Computed values

| Compound | System | Functional | Remark | Common logarithm of the rate coefficient in s⁻¹ for reaction from the adsorbed state at T = 300 °C | Common logarithm of the rate coefficient in s⁻¹ for reaction from the adsorbed state at T = 400 °C |
|---|---|---|---|---|---|
| α-cristobalite SiO2(101) with 4.9 single silanols per nm² | reaction O-InMe2* + H2Se → O-InMe(SeH)* + CH4 (co-reactant's ligand exchange; following O-H* + InMe3 → O-InMe2* + CH4; the grafted In is bonded to one O and one OH of the surface), 1.63 nm² cell | transition-state theory on HSE06-D3(BJ)//r2SCAN+rVV10 | r2SCAN+rVV10 missed its lab check on barriers | 5.1 | 6.0 |